Task: estimate the PBEsol+DMFT result for A15 AuNb$_3$.
Answer: maximum long-time d-shell magnetic moment in the paramagnetic phase 0.219 Bohr magnetons, instantaneous d-shell moment (maximum over sites) 1.758 Bohr magnetons and quasiparticle mass enhancement 1/Z 1.166

Task: estimate the PBEsol+DMFT result for PdLiKCl$_6$ (#149).
Answer: maximum long-time d-shell magnetic moment in the paramagnetic phase 0.000 Bohr magnetons and instantaneous d-shell moment (maximum over sites) 1.073 Bohr magnetons

Task: estimate the PBEsol+DMFT result for GaRuMg (#47).
Answer: maximum long-time d-shell magnetic moment in the paramagnetic phase 0.159 Bohr magnetons, instantaneous d-shell moment (maximum over sites) 1.373 Bohr magnetons and quasiparticle mass enhancement 1/Z 1.205

Q: What does PBEsol+DMFT give for Y2RuSi2 (P4/mbm)?
A: The maximum long-time d-shell magnetic moment in the paramagnetic phase is 0.101 Bohr magnetons, the instantaneous d-shell moment (maximum over sites) is 1.496 Bohr magnetons and the quasiparticle mass enhancement 1/Z is 1.089.

Q: What does PBEsol+DMFT give for AlNiCo$_2$ (#123) (pressure: 12 GPa)?
A: The maximum long-time d-shell magnetic moment in the paramagnetic phase is 0.682 Bohr magnetons, the instantaneous d-shell moment (maximum over sites) is 1.529 Bohr magnetons and the quasiparticle mass enhancement 1/Z is 2.011.

Q: What does PBEsol+DMFT give for In$_3$Co$_2$Nb$_3$ (#189)?
A: The maximum long-time d-shell magnetic moment in the paramagnetic phase is 0.557 Bohr magnetons, the instantaneous d-shell moment (maximum over sites) is 1.766 Bohr magnetons and the quasiparticle mass enhancement 1/Z is 1.710.

Q: What does PBEsol+DMFT give for Cr2FeAl (Pmmm) (-1.2% biaxial strain in the (001) plane)?
A: The maximum long-time d-shell magnetic moment in the paramagnetic phase is 0.451 Bohr magnetons, the instantaneous d-shell moment (maximum over sites) is 2.023 Bohr magnetons and the quasiparticle mass enhancement 1/Z is 1.504.

Task: estimate the PBEsol+DMFT result for Ni$_2$BaP$_2$ (#139) (+3.6% (001) biaxial strain).
Answer: maximum long-time d-shell magnetic moment in the paramagnetic phase 0.061 Bohr magnetons, instantaneous d-shell moment (maximum over sites) 1.003 Bohr magnetons and quasiparticle mass enhancement 1/Z 1.189

Q: What does PBEsol+DMFT give for Ga$_2$NiY (#166)?
A: The maximum long-time d-shell magnetic moment in the paramagnetic phase is 0.057 Bohr magnetons, the instantaneous d-shell moment (maximum over sites) is 0.997 Bohr magnetons and the quasiparticle mass enhancement 1/Z is 1.128.

Q: What does PBEsol+DMFT give for MoW$_2$SiC$_4$ (#156)?
A: The maximum long-time d-shell magnetic moment in the paramagnetic phase is 0.204 Bohr magnetons, the instantaneous d-shell moment (maximum over sites) is 1.761 Bohr magnetons and the quasiparticle mass enhancement 1/Z is 1.068.

Q: What does PBEsol+DMFT give for MoSe3 (P6322)?
A: The maximum long-time d-shell magnetic moment in the paramagnetic phase is 0.154 Bohr magnetons, the instantaneous d-shell moment (maximum over sites) is 1.807 Bohr magnetons and the quasiparticle mass enhancement 1/Z is 1.074.

Task: estimate the PBEsol+DMFT result for Al$_3$Mn$_4$Si (#123) (+1.5% (001) biaxial strain).
Answer: maximum long-time d-shell magnetic moment in the paramagnetic phase 2.057 Bohr magnetons and instantaneous d-shell moment (maximum over sites) 2.620 Bohr magnetons

Q: What does PBEsol+DMFT give for In$_5$AlFe$_4$Mn$_2$ (#139)?
A: The maximum long-time d-shell magnetic moment in the paramagnetic phase is 3.225 Bohr magnetons and the instantaneous d-shell moment (maximum over sites) is 3.425 Bohr magnetons.

Q: What does PBEsol+DMFT give for B2 VFe?
A: The maximum long-time d-shell magnetic moment in the paramagnetic phase is 0.966 Bohr magnetons, the instantaneous d-shell moment (maximum over sites) is 1.948 Bohr magnetons and the quasiparticle mass enhancement 1/Z is 2.250.

Q: What does PBEsol+DMFT give for GaV$_4$C$_2$P (#187)?
A: The maximum long-time d-shell magnetic moment in the paramagnetic phase is 0.138 Bohr magnetons, the instantaneous d-shell moment (maximum over sites) is 1.783 Bohr magnetons and the quasiparticle mass enhancement 1/Z is 1.193.

Q: What does PBEsol+DMFT give for molybdenum (Mo) (+1.6% biaxial strain parallel to (110), zero out-of-plane strain)?
A: The maximum long-time d-shell magnetic moment in the paramagnetic phase is 0.087 Bohr magnetons, the instantaneous d-shell moment (maximum over sites) is 1.753 Bohr magnetons and the quasiparticle mass enhancement 1/Z is 1.107.